Compound; Symmetry; Case; Theory; Remark; Result
(10-11) Sr4PtO6 surface; #167; top layer O, then 2 Sr, from the bulk band edges; HSE; -; ionization energy 3.77 eV
o-HfO2; #29; point defect Pd_Hf; HSE; -; "transition level above valence band (+2/+1) 0.52 eV; transition level below conduction band (+2/+1) 5.56 eV; transition level above valence band (+1/0) 0.75 eV; transition level below conduction band (+1/0) 5.33 eV; transition level above valence band (0/-1) 1.91 eV; transition level below conduction band (0/-1) 4.18 eV"
PbY2I2; #166; -; HSE; -; computed layer band gap 0.44 eV
(100) ThBi2 surface; #129; top layer half a plane of ThBi2, then ThBi2; r²SCAN+rVV10; -; surface energy 1.14 J/m2
Pb4Zr3TiO12; P1; Gd on Pb's site, site 1a at 0 0 0; r²SCAN with HSE06 band edges; further charges may be stable; "unpaired electrons outside 4f shells (charge +1) 0.00; unpaired electrons outside 4f shells (charge 0) 1"
B82-Zr2Al; #194; single manganese impurity atom; r²SCAN; it replaces Al; "heat of solution at saturation 0.53 eV; change of volume 0.8 Å³ per solute atom; solute moment 3.8 μB"
MgCdSe2; R3m; Cd on Mg's site, in the growth that favours it most; r²SCAN+rVV10 with HSE06 band edges; -; formation energy with Fermi level in mid gap -0.03 eV
hexagonal Gd2O3; P-3m1; (10-11) surface, ending in half a plane of O over Gd, from the bulk band edges; HSE; -; ionization energy 6.71 eV
(110) Heusler YPd2In surface; -; top layer YPd2In, then YPd2In; r²SCAN; -; surface energy 1.09 J/m2
LiAlGe; #216; hole trapped by its own lattice distortion; r²SCAN; no self-trapped carrier was found; trapping energy 0.00 eV
(001) Gd2GeO5 surface; #14; top layer O (out of GdO), then Gd, Ge, half a plane of O, O, O, Gd (out of GdO), GdO, O, O, Gd, Ge, 4 O, Ge, Gd, O, O, GdO and GdO; r²SCAN; -; surface energy 0.94 J/m2
wurtzite CdTe; #186; point defect Tb_Cd, optimal growth conditions for forming the defect; r²SCAN+rVV10 with HSE06 band edges; -; formation energy with Fermi level in mid gap 0.86 eV